DFT results

gas-phase reaction SiMe3(OMe) + NH3 → SiMe2(NH2)(OMe) + CH4 | ωB97M(2)//PBE0-D3(BJ) (remark: not checked against measurements; the barrier from the reactants' complex may be much higher) | apparent enthalpy barrier of the single step at 298 K, relative to infinitely separated reactants: 202.4 kJ/mol
gas-phase reaction Hf(vinyl)(OMe)3 → HfH(OMe)3 + C2H2 | ωB97M(2)//PBE0-D3(BJ) (remark: not checked against measurements) | HTS − H_reactants at 298 K, single step: 201.3 kJ/mol